First-principles data

[GGA-PBEsol] wolframite-type WMgO₄ (space group P2/c, monoclinic): shortest bond length from W to its first coordination sphere = 1.804 Å, first-shell W bond distance (max.) = 2.122 Å